DFT results

With HSE06+D3(BJ), we obtain for S (P-1) (at 1.5 GPa) a calculated minimum direct energy gap of 3.176 eV.